First-principles data

* Sr<sub>2</sub>SnO<sub>2</sub>Se<sub>2</sub> (C2/m, #12): r²SCAN energy above hull 62 meV/atom, cohesive energy 4.61 eV/atom, density 5.33 g/cm³, formation energy with spin-orbit coupling -2.094 eV/atom
* C<sub>19</sub>H<sub>15</sub>NO<sub>2</sub> (P-1, #2): r²SCAN+rVV10 hole mass (at 18° from c) 6.1 m_e, hole mass (at 7° from [1−10]) 9.1 m_e, hole mass (at 8° from [11−1]) 29 m_e
* (H3O)LiSO4 (Pna21): r²SCAN shifted to the HSE06 gap onset of direct absorption at 1 per μm 8.77 eV, calculated onset above band gap 1.08 eV, onset of direct absorption at 10 per μm 9.70 eV, direct absorption at 589 nm 0.00 per μm, efficiency of an ideal solar cell 0.5 μm thick by direct absorption 0.0 %
* intermetallic Y<sub>2</sub>Mg<sub>3</sub>Al<sub>2</sub> (Cmmm, #65): r²SCAN colour CIELAB (L*) 84, colour CIELAB (a*) -1, colour CIELAB (b*) 1, colour CIELAB (C*) 1
* lonsdaleite-type Sn: r²SCAN absorption of a small sphere in water (400 to 700 nm) 7.1 μm²/μm³, absorption of a small sphere in water (700 to 1350 nm) 1.8 μm²/μm³
* NiRhIrPd (P4mm): r²SCAN field gradient Vzz (Ni) 2.13 ×10²¹ V/m², field gradient's asymmetry (Ni) 0.00, quadrupole coupling size (Ni) 8.36 MHz, highest NQR line (Ni) 4.18 MHz, field gradient Vzz (Rh) -1.50 ×10²¹ V/m², field gradient's asymmetry (Rh) 0.00
* CuCo4GaS8 (F-43m): r²SCAN electron effective mass 0.95 electron masses
* KCoTeO<sub>6</sub> (P312, #149): r²SCAN+U electron density of states mass 7.2 m_e, effective density of conduction states at 300 K 4.8e+20 per cm³, distance to the next conduction band of its spin 0.03 eV, distance to the conduction bottom of the other spin 0.42 eV, hole mass 2.7 m_e, hole density of states mass 2.7 m_e
* lithium calcium actinium selenide (LiCaAcSe<sub>3</sub>) (P2<sub>1</sub>/m, #11): HSE calculated band gap 2.26 eV
* intermetallic CaAg<sub>7</sub>Al<sub>5</sub> (Imm2, #44): r²SCAN width of hyperbolic range 0.00 eV, mean interband ε2 from 800 to 2500 nm 53
* rubidium titanium chloride (Rb<sub>3</sub>Ti<sub>2</sub>Cl<sub>9</sub>) (Cmc2<sub>1</sub>, #36): r²SCAN+U+rVV10 other spins edge below the valence band top 1.79 eV, other spins edge above the conduction band bottom 0.47 eV
* Ra3Ir2H12 (P-3m1): r²SCAN mean Bader basin volume (Ra) 31.2 Å³, mean Bader basin volume (Ir) 20.5 Å³, mean Bader basin volume (H) 9.5 Å³
* lithium cobalt oxide (Li<sub>5</sub>Co<sub>3</sub>O<sub>8</sub>) (P1, #1): r²SCAN+U mean Bader basin volume (Li) 2.7 Å³, mean Bader basin volume (Co) 6.8 Å³, mean Bader basin volume (O) 11.6 Å³
* tantalum chromium germanide (TaCrGe) (Pnma, #62): r²SCAN magnetic moment 0.00 μB per atom
* lanthanum platinum antimonide (LaPt<sub>3</sub>Sb) (I4mm, #107): r²SCAN calculated band gap with spin-orbit coupling 0.00 eV
* Ca3PdAs2 (Pnma): r²SCAN electron density of states mass 1.3 m_e, effective density of conduction states at 300 K 3.8e+19 per cm³, distance to the next conduction band 0.00 eV, hole mass 0.49 m_e, hole density of states mass 2.0 m_e, effective density of valence states at 300 K 6.8e+19 per cm³